CF3C(O)2CHC(CF3)O adsorbed on the Cu(111) surface; rev-vdW-DF2; shortest O-Cu distance (adsorbate O, surface Cu) 1.98 Å; longest oxygen-carbon bond length in the adsorbate 1.42 Å; max. C-C bond length (adsorbate) 1.56 Å; longest carbon-fluorine bond length in the adsorbate 1.37 Å